First-principles data

O2 adsorbed at Ru(10-15) with 1.2 nm⁻² of pre-adsorbed chd, 1.69 nm² cell, chd: 1,3-cyclohexadiene by rev-vdW-DF2 (remark: an adsorbed state may be short-lived; it may split as it lands) -> smallest bond length between O of the adsorbate and Ru of the surface 1.92 Å, d_O–O of the adsorbed species 1.47 Å
formation of MoO(SiClF2)Cl2 from MoOCl3 and SiF2 via gas-phase insertion by transition-state theory with Eckart tunneling on ωB97M-V//ωB97X-D3(BJ) (remark: this method missed its lab check on rates; in ωB97M-V at 300 °C it's limited by collisions, so only an upper bound; overstated, as the saddle lies below the reactants; may be far slower at low pressure) -> log10 of the reaction efficiency k/k_coll at 100 °C in the high-pressure limit 0.0, log10 of the reaction efficiency k/k_coll at 200 °C in the high-pressure limit 0.0, log10 of the reaction efficiency k/k_coll at 300 °C in the high-pressure limit 0.0, log10 of the reaction efficiency k/k_coll at 400 °C in the high-pressure limit 0.0
alpha-Al2O3 (R-3c, rhombohedral), (F_O–Zr_Al) defect complex, charge +1, spin 1/2, about C1 symmetry, nucleus: O with 3 Al at 1.84 to 1.95 Å and 1 Zr at 2.08 Å, 2.08 Å from the atom with the most spin by DFT-HSE06 -> ¹⁷O isotropic hyperfine coupling constant -0.03 MHz, ¹⁷O dipolar hyperfine coupling T (A∥ = a_iso + 2T) -4.42 MHz, CQ(¹⁷O) -2.44 MHz, EFG asymmetry parameter η 0.87, spin density integrated over the atom's Voronoi cell 0.048 electrons, local p-channel spin population (PAW-sphere projection) 0.011 electrons
HfZrO4 (Pc, monoclinic), (Al_Zr–Ti_Hf) defect complex, polar orthorhombic phase, Hf and Zr in alternate (001) planes, charge -2, spin 1/2, about C1 symmetry, nucleus: O with 1 Ti at 2.03 Å, 1 Zr at 2.06 Å and 1 Hf at 2.11 Å, 2.03 Å from the atom with the most spin by PBEsol on HSE06 geometries -> ¹⁷O isotropic hyperfine coupling constant 4.50 MHz, ¹⁷O dipolar hyperfine coupling T (A∥ = a_iso + 2T) -1.59 MHz, CQ(¹⁷O) 1.55 MHz, spin density integrated over the atom's Voronoi cell 0.010 electrons